DFT results

According to HSE, lithium metahafnate (Li2HfO3) [C2/c] has a formation energy of -2.87 eV per atom. In the lab, it shows a formation enthalpy of -1774 kJ/mol (monoclinic, 298 K).
At the r²SCAN level, NdMo6S8 [R-3] shows a formation energy of -1.08 eV per atom.
According to r2SCAN+U, NaBa8Cu3(AsO4)7(SO4) [P1] has a formation energy of -2.20 eV per atom.
At the r2SCAN+rVV10 level, Sc3Ge6SbTe12 [P-1] shows a formation energy of -0.49 eV per atom.
At the r²SCAN level, HfTi2 [P6/mmm] shows a formation energy of -0.02 eV per atom.
According to r2SCAN+rVV10, BaSr8In12Se15 (barium strontium indium selenide) [P31m] has a formation energy of -1.36 eV per atom.
According to r²SCAN, Si3(BO3)4 [I-43d] has a formation energy of -2.74 eV per atom.
According to r²SCAN, LaAl2 [I41/amd] has a formation energy of -0.50 eV per atom. Experiment gives LaAl2 (Fd-3m) a formation enthalpy of -150.7 kJ/mol.